Computed values

crystal, space group, functional, result
La₄Ag₃Sb₈, I4̄2m, r2SCAN+rVV10, "5s-projected electron count per Sb site in the occupied bands 1.6; antimony 5s band centre (filled states only, Fermi level at zero) -9.03 eV; 5p-projected electron count per Sb site in the occupied bands 3.5; antimony 5p band centre (filled states only, Fermi level at zero) -2.30 eV"
Y₂NS, R3m, r2SCAN, "4d-projected electron count per Y site in the occupied bands 1.7; yttrium 4d band centre (filled states only, Fermi level at zero) -3.29 eV; 2p-projected electron count per N site in the occupied bands 4.1; nitrogen 2p band centre (filled states only, Fermi level at zero) -3.61 eV; 3p-projected electron count per S site in the occupied bands 4.7; sulfur 3p band centre (filled states only, Fermi level at zero) -4.40 eV"
Bi3NiMn2O9, C2/c, r2SCAN+U, "3d-projected electron count per Mn site in the occupied bands 4.9; manganese 3d band centre (filled states only, Fermi level at zero) -4.67 eV; 2p-projected electron count per O site in the occupied bands 5.0; oxygen 2p band centre (filled states only, Fermi level at zero) -3.98 eV"
CsCuScTe₃, P2₁/m, r2SCAN+rVV10, "5p-projected electron count per Cs site in the occupied bands 6.0; cesium 5p band centre (filled states only, Fermi level at zero) -8.74 eV; 3d-projected electron count per Cu site in the occupied bands 9.7; copper 3d band centre (filled states only, Fermi level at zero) -2.43 eV; 3d-projected electron count per Sc site in the occupied bands 1.7; scandium 3d band centre (filled states only, Fermi level at zero) -1.87 eV"